We ran rev-vdW-DF2 with HSE06 band edges on a W interstitial (W_i) in fluorite ceria (each chemical potential set to the energy per atom of the pure element) (remark: a lower state may be missing; not checked against measurements) and found that its defect formation enthalpy with the Fermi energy at midgap is -0.45 eV and its favored charge state for the Fermi level at the gap center is 2 e. When crystalline InGaZnO4 (R3m) containing 4.9×10²⁰ cm⁻³ of substitutional Al on 4% of the Zn positions (crystal with separate Ga and Zn layers, neutral dopants in a periodic supercell, undoped r2SCAN lattice parameters, without SOC) is calculated with LAK on r2SCAN geometries (remark: not checked against measurements), the n/N_D is 1. We ran rev-vdW-DF2 on the reaction Rh(C2H4)(Cp)* → Rh(C2H4)* + (Cp)* on Si-terminated MnP-type RhSi(011) (axes b < a < c) (remark: this method missed its lab check; the barrier may be far too high, as the path may not begin at the reactant's lowest pose; DFT didn't follow the whole path) and found that its E_a from the adsorbed reactant is 0.55 eV. When Au on Si's site next to Sb on Si's site in diamond cubic Si in Fd-3m (net spin 2 μB at charge 0 and 1 μB at charge -1) is calculated with HISS (remark: the spin is unsure; from an extrapolated curve; such barriers missed their lab check, and real ones can be far lower), the ΔE_b for electron capture, q = 0 (classical, from potential energy curves along the configuration coordinate) is 0.15 eV and the classical hole capture barrier at charge -1 from the configuration coordinate diagram is 0.80 eV.